MACE-MPA-0 (machine-learned potential) gives SnAl$_2$SrO$_6$ (R3) a lowest zone-center optical phonon frequency (negative if imaginary) of 136.9 cm^-1.